Calculated properties

[r²SCAN] zircon-type ZrSiO4, S_O (remark: this charge state isn't settled): distance from the S atom to its nearest neighbour, Zr (charge -2) = 2.37 Å, displacement of the S atom from the lattice site (charge -2) = 0.26 Å